LaYAl2O6 (I-42m) was studied in PBEsol, where its volume per atom equals 10.4 A^3/atom.